With SCAN+rVV10, we obtain for the V_Ti^0 defect (site 1 of 2) in C2 Ge1 In1 Ti4 (No. 187) (32-atom supercell, elemental reference states) (remark: doubtful: it includes the strain energy of another functional's geometry) a formation energy of 4.9 eV.
With SCAN+rVV10, we obtain for the O_i^0 defect in Br6 I1 K1 (No. 2) (24-atom supercell, elemental reference states) (remark: doubtful: it includes the strain energy of another functional's geometry) a formation energy of 0.3 eV.
With mBEEF, we obtain for the V_Ga^0 defect (site 2 of 2) in Ga2 In5 P3 Sb4 (No. 8) (42-atom supercell, elemental reference states) (remark: doubtful: it includes the strain energy of another functional's geometry) a formation energy of 1.9 eV.
With DFT (r2SCAN), we obtain for the V_Ge^0 defect (5-fold site) in Ge3 Mg1 Rh4 Sr2 (No. 115) (30-atom supercell, elemental reference states) a formation energy of 3.3 eV.
Calculations on the V_Ga^0 defect (site 3 of 4) in Cu4 Ga8 Y1 (No. 12) (26-atom supercell, elemental reference states) with DFT (r2SCAN) yield a formation energy of 0.0 eV.
With PET-OMat-S (machine-learned potential), we obtain for the S_Se^0 defect in ordered PbS0.75Se0.25 (No. 47) (32-atom supercell, elemental reference states) (remark: doubtful: it includes the strain energy of another functional's geometry) a formation energy of -0.1 eV.
With mBEEF, we obtain for the V_P^0 defect (site 2 of 2) in ordered InP0.6Sb0.4 (No. 5) (40-atom supercell, elemental reference states) (remark: doubtful: it includes the strain energy of another functional's geometry) a formation energy of 2.2 eV.
Calculations on the H_i^0 defect in N2 Nb1 Zr1 (No. 186) (32-atom supercell, elemental reference states) with WC (remark: doubtful: it includes the strain energy of another functional's geometry) yield a formation energy of 1.0 eV.
With r2SCAN+D3(BJ), we obtain for a neutral As-on-Al antisite (site 2 of 6) in GaAl6As6Sb (Cm) (42-atom cell, from the pure elements) (remark: doubtful: it includes the strain energy of another functional's geometry) a formation energy of 2.4 eV.
Calculations on the V_O^0 defect (site 2 of 4) in Nb1 O8 Sc2 Ta1 (No. 5) (24-atom supercell, elemental reference states) with DFT-LDA (remark: doubtful: it includes the strain energy of another functional's geometry) yield a formation energy of 6.1 eV.
With rVV10, we obtain for the Pt_Sb^0 defect in Li1 Mg1 Pt1 Sb1 (No. 216) (32-atom supercell, elemental reference states) (remark: doubtful: it includes the strain energy of another functional's geometry) a formation energy of -1.0 eV.
Calculations on the Mn_Mo^0 defect in Mn1 Mo1 Nb1 Ta1 (No. 216) (32-atom supercell, elemental reference states) with DFT (r2SCAN) yield a formation energy of 0.1 eV.